r2SCAN ΔSCF on r2SCAN+rVV10 geometries gives an O atom (in C5CrO5; bonded to C; O-C 1.14 Å; one of 2 alike) of the adsorbed product of the step Cr(CO)6 → Cr(CO)5* + CO on hydroxylated monoclinic HfO2(-111) surface (2.3 terminal OH/nm², 2.3 bridging OH/nm²) (coverage 0.76 per nm²) (remark: not checked against measurements; the product may have lower forms; less sure, as electrons probably drifted into a level that the hole pulls down) a ΔBE(O 1s) vs. O bonded to C in Cr(CO)6(g) of -1.05 eV and a screening contribution to the O 1s binding energy shift with respect to O bound to C in gaseous Cr(CO)6 of -0.99 eV.